crystal	symmetry	system	method	remark	work function Φ [eV]
MoRu2Ni (1 0 0)	Imm2	8.1-Å-thick slab	PBEsol	-	4.5
EuAuAs	P63/mmc	(11-20) surface, 8.8 Å film	r2SCAN	-	3.4
Fe5Pt3PdNi	P4mm	(110) surface, 7.5 Å film	HSE06	doubtful	4.7
ZrNb3N4 (11-20)	P-6m2	6.0-Å-thick slab	r²SCAN+D3(BJ)-ATM+SOC	-	3.8
NiZn2Al6 (10-10)	P-62m	6.0-Å-thick slab	MGGAC	-	4.6
Zr3PtNi2Zn3 (10-10)	P-62m	12.0-Å-thick slab	PBEsol	-	3.9
InGa3	-	(100) thin film, ~8 Å thick ({110} of the parent tetragonal lattice), outermost Ga replaced by Sn	AM05	-	3.9
CaLaCuGa (1 1 0)	F-43m	10.2-Å-thick slab	r2SCAN	-	3.0
VTaCSe2	-	substitutional Br impurity at the Se site (next to 3 Ta) in a sheet, 5.56% Br doping	PBEsol	doubtful	4.6
FePd2O6	-	2D slab	r2SCAN	doubtful: the cell's symmetry or starting geometry may have kept it from a lower structure	7.2
Ba2Sr3Ca4 (1 0 0)	C2/m	8.3-Å-thick slab	vdW-DF3-opt1	-	2.7
NbWSi2C4 (11-20)	P3m1	7.8-Å-thick slab	HISS	-	4.2